Simulation summary

1. distorted form of the adsorbate-free c-TaN(100) surface, surface Ta atom (bonded to 5 N, and to F of the adsorbate; 0.5 Å below the adsorbate-free surface's top heavy atom; one of 2 alike) beside reacted XeF2 (split into Xe (on Ta) and 2 × F (on Ta)), surface concentration Γ = 0.65 nm⁻²: PBEsol ΔSCF on r2SCAN+rVV10 geometries (remark: its lab check passed, but had no case like this; the thin slab distorts; the surface is metastable, as it has a lower form; the slab is probably too thin, so it may be 0.4 eV off; other products may be lower) core-level Ta 4f7/2 binding-energy shift (relative to the substrate's own line) 0.20 eV